Calculated properties

At the harmonic transition-state theory on r2SCAN+rVV10//rev-vdW-DF2 level, the reaction HCl* → Cl* + H* on Mo(321) (remark: the same calculation in rev-vdW-DF2 missed its lab check on barriers; no saddle, as the path falls straight to the products) shows a lg(k_fwd/s⁻¹) at 200 °C of 12.8, a lg(k_fwd/s⁻¹) at 300 °C of 12.8, a lg(k_fwd/s⁻¹) at 400 °C of 12.7, a common logarithm of the rate constant of the back reaction in s⁻¹ per site, at 300 °C and unit coverages of -12.8 and a log10 of the reactive sticking probability at 300 °C of 0.0.